SiO$_2$ on biaxially strained Si$_{0.5}$Ge$_{0.5}$(001) (in-plane lattice constant of Si), Si dangling bond (backed by two Si and one Ge, a model of the Pb1 centre) near the interface, d$_{int}$ = 1.0 Å (in Si$_{0.5}$Ge$_{0.5}$, from interface #1) by HSE06 (remark: one site in one model; this method failed its lab check on Si and SiC) -> vertical level above valence band of Si0.5Ge0.5 (charge 0 to -1) 0.88 eV, relaxation energy after the vertical transition (charge 0 to -1) 0.37 eV, vertical level above valence band of Si0.5Ge0.5 (charge -1 to 0) 0.06 eV, relaxation energy after the vertical transition (charge -1 to 0) 0.45 eV, mass-weighted displacement ΔQ between the charge states (0/-1) 3.3 amu^½ Å
Ge vacancy (V_Ge) near the interface of a coherent Si$_{0.5}$Ge$_{0.5}$ film on Si(001), in the Si$_{0.5}$Ge$_{0.5}$, 4.9 Å away from interface 1, site bonded to 2 germanium and 2 silicon atoms by HSE06 (remark: one site in one model; this method missed its lab check) -> vertical level above valence band of Si0.5Ge0.5 (charge 0 to -1) 0.53 eV, relaxation energy after the vertical transition (charge 0 to -1) 0.15 eV, vertical level above valence band of Si0.5Ge0.5 (charge -1 to 0) 0.24 eV, relaxation energy after the vertical transition (charge -1 to 0) 0.14 eV, mass-weighted displacement ΔQ between the charge states (0/-1) 2.8 amu^½ Å